First-principles data

crystal	system	functional	remark	Mo 3d5/2 BE (vs. EF, one-point calibration to experiment) [eV]	EB(Mo 3d5/2) − EB(substrate Mo 3d5/2) [eV]
clean Mo(110)	surface Mo atom (bonded to 10 Mo, and to Cl of the adsorbate; level with the adsorbate-free surface's top heavy atom; one of 6 alike) beside reacted PCl3 (split into P (on Mo) and 3 × Cl (on Mo)), surface coverage 0.89 nm⁻²	PBEsol ΔSCF on r2SCAN+rVV10 geometries	its lab check passed, but had no case like this; other products may be lower	227.73	-0.16